Computed values

Compound; Symmetry; System; Theory; Density of states within about 0.2 eV of the Fermi energy [states/eV per atom]; Total energy per atom referenced to zero strain [meV per atom]; avg. in-plane stress (+ = tension) [GPa]
W2TiSiC4; P3m1; +2% biaxial strain in the (0001) plane, other dimensions held; HSE; 0.372; 14.86; 9.371